First-principles data

## hydroxylated m-HfO2(001) at a bridging OH coverage of 7.6 nm⁻², surface O atom (bonded to 2 Hf, and to Hf of the adsorbate; 0.6 Å below the adsorbate-free surface's top heavy atom; one of 2 alike) beside the adsorbed product of the step O-H* + Hf(NMe2)4 → O-Hf(NMe2)3* + HNMe2, coverage 0.95 per nm²
HSE06 ΔSCF on r²SCAN+rVV10 geometries results
remark: its lab check passed, but had no case like this; the product may have lower forms
core-level O 1s binding energy (from the vacuum level of the adsorbate-free surface, calibrated to one measured line): 534.88 eV
core-level O 1s binding-energy shift (relative to the substrate's own line): -0.43 eV

## amorphous SiO2 bearing 4.1 OH groups per square nanometer, O atom (in a molecule with no bond to the surface; bonded to C; accepting 2 H bonds from O) of intact adsorbed MeCHO, coverage 0.69 per nm²
r²SCAN ΔSCF on r²SCAN+rVV10 geometries results
remark: its lab check passed, but had no case like this; one small patch, and a learned potential made the glass; the surface is metastable, as it has a lower form; at best metastable, as a reacted form is lower; less sure, as electrons probably drifted into a level that the hole pulls down
core-level O 1s binding energy (from the vacuum level of the adsorbate-free surface, calibrated to one measured line): 539.04 eV
core-level O 1s binding-energy shift (relative to the substrate's own line): 0.83 eV
final-state (screening) part of the O 1s shift (relative to the substrate's own line): 0.04 eV

## amorphous Al2O3 bearing 7.2 OH groups per square nanometer, surface O atom (bonded to 2 Al; accepting an H bond from N; 1.9 Å below the adsorbate-free surface's top heavy atom) beside reacted Ta(NMe2)5 (turned into C10H31N5Ta (with H from the slab, on O)), coverage 0.45 per nm²
r²SCAN ΔSCF on r²SCAN+rVV10 geometries results
remark: its lab check passed, but had no case like this; one small patch, and a learned potential made the glass; the surface is metastable, as it has a lower form; other products may be lower
core-level O 1s binding energy (from the vacuum level of the adsorbate-free surface, calibrated to one measured line): 534.75 eV
core-level O 1s binding-energy shift (relative to the substrate's own line): -1.28 eV
initial-state part of the O 1s shift (relative to the substrate's own line): -1.09 eV
final-state (screening) part of the O 1s shift (relative to the substrate's own line): -0.19 eV

## amorphous InGaZnO4 bearing 6.9 OH groups per square nanometer, surface O atom (bonded to Zn and Ga, and to Ga of the adsorbate; 0.6 Å below the adsorbate-free surface's top heavy atom) beside the adsorbed product of the step O-GaEt2* + H2O → O-GaEt(OH)* + C2H6 (earlier: GaEt3 binds at O-H and loses Et as C2H6), coverage 0.86 per nm²
PBEsol ΔSCF on r²SCAN+rVV10 geometries results
remark: its lab check passed, but had no case like this; one small patch, and a learned potential made the glass; the surface is metastable, as it has a lower form; the product may have lower forms
core-level O 1s binding energy (from the vacuum level of the adsorbate-free surface, calibrated to one measured line): 535.19 eV
core-level O 1s binding-energy shift (relative to the substrate's own line): 0.55 eV